Simulation summary

H<sub>i</sub>-H<sub>i</sub> in zircon (ZrSiO<sub>4</sub>) (charge -1, spin 1/2, about C1 symmetry, nucleus: O with 1 Si at 1.61 Å and 2 Zr at 2.18 to 2.27 Å, 2.27 Å from the atom with the most spin) was studied in DD-PBE0 on HSE06 geometries (remark: this charge is never the stable one), where its ¹⁷O hyperfine coupling (A<sub>xx</sub> + A<sub>yy</sub> + A<sub>zz</sub>)/3 equals 4.27 MHz, its electron–nuclear dipolar coupling constant T for ¹⁷O (A∥ = A<sub>iso</sub> + 2T) equals -1.86 MHz, its ¹⁷O quadrupole coupling constant equals 3.17 MHz and its ∫(ρ↑ − ρ↓) dV over the atom's Voronoi cell equals 0.024 electrons.
Within PBEsol on HSE06 geometries, W<sub>Hf</sub>-V<sub>Hf</sub> in ordered Hf<sub>0.5</sub>Zr<sub>0.5</sub>O<sub>2</sub> [No. 7] (polar orthorhombic phase, Hf and Zr in alternate (001) planes, charge -3, spin 1/2, about C1 symmetry, nucleus: O with 1 W at 1.82 Å and 1 Zr at 2.13 Å, 1.82 Å from the atom with the most spin) is found to have a ¹⁷O hyperfine coupling (A<sub>xx</sub> + A<sub>yy</sub> + A<sub>zz</sub>)/3 of 1.57 MHz, an electron–nuclear dipolar coupling constant T for ¹⁷O (A∥ = A<sub>iso</sub> + 2T) of -11.2 MHz, a ¹⁷O quadrupole coupling constant of 2.57 MHz and a ∫(ρ↑ − ρ↓) dV over the atom's Voronoi cell of 0.071 electrons.
Within r²SCAN on HSE06 geometries, Lu<sub>Hf</sub>-Zr<sub>Hf</sub> in monoclinic HfO<sub>2</sub> [No. 14] (charge +1, spin 1, about C1 symmetry, nucleus: O with 1 Zr at 2.07 Å, 1 Hf at 2.10 Å, 1 O at 2.34 Å and 1 Lu at 2.43 Å, 2.95 Å from the atom with the most spin) (remark: in a test radical the isotropic part was over 25% off the all-electron value) is found to have a ¹⁷O hyperfine coupling (A<sub>xx</sub> + A<sub>yy</sub> + A<sub>zz</sub>)/3 of -34.9 MHz and an electron–nuclear dipolar coupling constant T for ¹⁷O (A∥ = A<sub>iso</sub> + 2T) of -34.8 MHz.
An Y<sub>Ti</sub> center in anatase (TiO<sub>2</sub>) (charge 0, spin 1/2, about C2v symmetry, nucleus: O with 3 Ti at 1.91 to 2.00 Å, 2.67 Å from the atom with the most spin, mean of 4 alike) was studied in PBEsol on HSE06 geometries (remark: a lower, rearranged state exists), where its ¹⁷O hyperfine coupling (A<sub>xx</sub> + A<sub>yy</sub> + A<sub>zz</sub>)/3 equals -7.69 MHz, its electron–nuclear dipolar coupling constant T for ¹⁷O (A∥ = A<sub>iso</sub> + 2T) equals -10.2 MHz and its ∫(ρ↑ − ρ↓) dV over the atom's Voronoi cell equals 0.064 electrons.
La<sub>Zr</sub>-Nb<sub>Zr</sub> in baddeleyite (ZrO<sub>2</sub>) (charge -1, spin 1/2, about C1 symmetry, nucleus: O with 1 Zr at 2.02 Å, 1 Nb at 2.03 Å and 1 La at 2.41 Å, 2.03 Å from the atom with the most spin) was studied in r²SCAN on HSE06 geometries (remark: in a test radical the isotropic part was over 25% off the all-electron value), where its ¹⁷O hyperfine coupling (A<sub>xx</sub> + A<sub>yy</sub> + A<sub>zz</sub>)/3 equals 0.30 MHz and its electron–nuclear dipolar coupling constant T for ¹⁷O (A∥ = A<sub>iso</sub> + 2T) equals -3.51 MHz.
Ag<sub>Zn</sub>-Li<sub>i</sub> in B4 ZnO (charge +1, spin 1/2, about Cs symmetry, nucleus: O with 1 Li at 1.83 Å, 3 Zn at 1.98 to 2.03 Å and 1 Ag at 2.38 Å, 2.38 Å from the atom with the most spin, mean of 2 alike) was studied in DD-PBE0 on HSE06 geometries, where its ¹⁷O hyperfine coupling (A<sub>xx</sub> + A<sub>yy</sub> + A<sub>zz</sub>)/3 equals -17.1 MHz, its electron–nuclear dipolar coupling constant T for ¹⁷O (A∥ = A<sub>iso</sub> + 2T) equals -13.6 MHz, its ¹⁷O quadrupole coupling constant equals 1.26 MHz and its ∫(ρ↑ − ρ↓) dV over the atom's Voronoi cell equals 0.077 electrons.
Within PBEsol on HSE06 geometries, vanadium incorporated on the Y sublattice in bixbyite Y<sub>2</sub>O<sub>3</sub> (charge -1, spin 3/2, on the Y site with 6 O at a mean 2.28 Å, about S6 symmetry, nucleus: O with 3 Y at 2.22 to 2.28 Å and 1 V at 2.27 Å, 2.27 Å from the atom with the most spin, mean of 6 alike) is found to have a ¹⁷O hyperfine coupling (A<sub>xx</sub> + A<sub>yy</sub> + A<sub>zz</sub>)/3 of 1.56 MHz, an electron–nuclear dipolar coupling constant T for ¹⁷O (A∥ = A<sub>iso</sub> + 2T) of 1.01 MHz, a ¹⁷O quadrupole coupling constant of -1.96 MHz and a ∫(ρ↑ − ρ↓) dV over the atom's Voronoi cell of 0.039 electrons.
Ti on Hf's site next to Y on Hf's site in HfSiO4 [I41/amd] (charge 0, spin 1/2, about C1 symmetry, nucleus: O with 1 Si at 1.67 Å, 1 Ti at 2.18 Å and 1 Y at 2.33 Å, with the most spin) was studied in HSE06 hybrid DFT, where its ¹⁷O hyperfine coupling (A<sub>xx</sub> + A<sub>yy</sub> + A<sub>zz</sub>)/3 equals -68.4 MHz, its electron–nuclear dipolar coupling constant T for ¹⁷O (A∥ = A<sub>iso</sub> + 2T) equals -82.7 MHz, its ¹⁷O quadrupole coupling constant equals -7.61 MHz, its η equals 0.55, its ∫(ρ↑ − ρ↓) dV over the atom's Voronoi cell equals 0.518 electrons and its atomic s spin population ρ<sub>s</sub> (PAW sphere) equals 0.012 electrons.
Within r²SCAN on HSE06 geometries, a Bi<sub>La</sub> center in A-type La<sub>2</sub>O<sub>3</sub> (charge +1, spin 1/2, about C3v symmetry, nucleus: O with 1 Bi at 2.14 Å and 3 La at 2.48 to 2.61 Å, with the most spin, mean of 3 alike) (remark: this charge is never the stable one; in a test radical the isotropic part was over 25% off the all-electron value) is found to have a ¹⁷O hyperfine coupling (A<sub>xx</sub> + A<sub>yy</sub> + A<sub>zz</sub>)/3 of -35.4 MHz and an electron–nuclear dipolar coupling constant T for ¹⁷O (A∥ = A<sub>iso</sub> + 2T) of -26.7 MHz.
Within DD-PBE0 on HSE06 geometries, Ga<sub>Al</sub>-V<sub>O</sub> in theta-Al<sub>2</sub>O<sub>3</sub> [No. 12] (charge -1, spin 1/2, on the Al site with 4 O at a mean 1.77 Å and the O site with 3 Al at a mean 1.79 Å, about C1 symmetry, nucleus: O with 2 Al at 1.80 to 1.84 Å and 1 Ga at 1.91 Å, 4.36 Å from the atom with the most spin) is found to have a ¹⁷O hyperfine coupling (A<sub>xx</sub> + A<sub>yy</sub> + A<sub>zz</sub>)/3 of -63.4 MHz, an electron–nuclear dipolar coupling constant T for ¹⁷O (A∥ = A<sub>iso</sub> + 2T) of -6.23 MHz, a ¹⁷O quadrupole coupling constant of 2.64 MHz and a ∫(ρ↑ − ρ↓) dV over the atom's Voronoi cell of 0.041 electrons.
Nb<sub>Sn</sub>-Zn<sub>Sn</sub> in tetragonal rutile SnO<sub>2</sub> (charge 0, spin 1/2, about Cs symmetry, nucleus: O with 2 Sn at 2.14 to 2.17 Å and 1 Zn at 2.27 Å, with the most spin) was studied in HSE06 hybrid DFT, where its ¹⁷O hyperfine coupling (A<sub>xx</sub> + A<sub>yy</sub> + A<sub>zz</sub>)/3 equals -51.3 MHz, its electron–nuclear dipolar coupling constant T for ¹⁷O (A∥ = A<sub>iso</sub> + 2T) equals -134 MHz, its ¹⁷O quadrupole coupling constant equals -14.0 MHz, its η equals 0.37, its ∫(ρ↑ − ρ↓) dV over the atom's Voronoi cell equals 0.921 electrons and its atomic s spin population ρ<sub>s</sub> (PAW sphere) equals 0.013 electrons.
Within HSE06 hybrid DFT, Zr on Si's site next to interstitial Cu in α-quartz SiO2 [P3221] (charge +2, spin 1/2, about C1 symmetry, nucleus: O with 2 Si at 1.62 to 1.65 Å, 2.62 Å from the atom with the most spin) is found to have a ¹⁷O hyperfine coupling (A<sub>xx</sub> + A<sub>yy</sub> + A<sub>zz</sub>)/3 of -9.58 MHz, an electron–nuclear dipolar coupling constant T for ¹⁷O (A∥ = A<sub>iso</sub> + 2T) of -2.45 MHz, a ¹⁷O quadrupole coupling constant of -4.96 MHz, a η of 0.70, a ∫(ρ↑ − ρ↓) dV over the atom's Voronoi cell of 0.011 electrons and an atomic s spin population ρ<sub>s</sub> (PAW sphere) of 0.001 electrons.
Within r²SCAN on HSE06 geometries, Ga<sub>Mg</sub>-Ga<sub>Mg</sub> in MgO [No. 225] (charge +1, spin 1/2, about C2v symmetry, nucleus: O with 1 Ga at 2.07 Å and 5 Mg at 2.09 to 2.13 Å, 2.07 Å from the atom with the most spin, mean of 2 alike) (remark: this charge is never the stable one; in a test radical the isotropic part was over 25% off the all-electron value) is found to have a ¹⁷O hyperfine coupling (A<sub>xx</sub> + A<sub>yy</sub> + A<sub>zz</sub>)/3 of -113 MHz and an electron–nuclear dipolar coupling constant T for ¹⁷O (A∥ = A<sub>iso</sub> + 2T) of -9.35 MHz.
Within PBEsol on HSE06 geometries, Mg<sub>Ga</sub>-Zn<sub>Ga</sub> in β-Ga<sub>2</sub>O<sub>3</sub> (charge 0, spin 1, on the Ga site with 4 O at a mean 1.84 Å and the Ga site with 6 O at a mean 2.00 Å, about C1 symmetry, nucleus: O with 1 Ga at 1.89 Å, 1 Zn at 1.98 Å and 1 Mg at 2.07 Å, with the most spin) (remark: the ground state is unsure) is found to have a ¹⁷O hyperfine coupling (A<sub>xx</sub> + A<sub>yy</sub> + A<sub>zz</sub>)/3 of -15.2 MHz, an electron–nuclear dipolar coupling constant T for ¹⁷O (A∥ = A<sub>iso</sub> + 2T) of -44.3 MHz, a ¹⁷O quadrupole coupling constant of -6.98 MHz and a ∫(ρ↑ − ρ↓) dV over the atom's Voronoi cell of 0.583 electrons.
Mo<sub>In</sub>-O<sub>i</sub> in bixbyite In<sub>2</sub>O<sub>3</sub> (charge 0, spin 1/2, on the In site with 6 O at a mean 2.19 Å, about C1 symmetry, nucleus: O with 1 Mo at 1.80 Å and 2 In at 2.21 to 2.30 Å, part of the defect, 1.8 Å from the atom with the most spin) was studied in HSE06 hybrid DFT, where its ¹⁷O hyperfine coupling (A<sub>xx</sub> + A<sub>yy</sub> + A<sub>zz</sub>)/3 equals 4.17 MHz, its electron–nuclear dipolar coupling constant T for ¹⁷O (A∥ = A<sub>iso</sub> + 2T) equals 5.12 MHz, its ¹⁷O quadrupole coupling constant equals 3.75 MHz, its η equals 0.18, its ∫(ρ↑ − ρ↓) dV over the atom's Voronoi cell equals -0.021 electrons and its atomic s spin population ρ<sub>s</sub> (PAW sphere) equals -0.001 electrons.
A Pt<sub>Ge</sub> center in rutile GeO<sub>2</sub> (charge +1, spin 1/2, about D2h symmetry, nucleus: O with 2 Ge at 1.88 to 1.93 Å and 1 Pt at 1.95 Å, 1.95 Å from the atom with the most spin, mean of 4 alike) was studied in DD-PBE0 on HSE06 geometries, where its ¹⁷O hyperfine coupling (A<sub>xx</sub> + A<sub>yy</sub> + A<sub>zz</sub>)/3 equals -5.47 MHz, its electron–nuclear dipolar coupling constant T for ¹⁷O (A∥ = A<sub>iso</sub> + 2T) equals -9.30 MHz, its ¹⁷O quadrupole coupling constant equals 8.73 MHz and its ∫(ρ↑ − ρ↓) dV over the atom's Voronoi cell equals 0.049 electrons.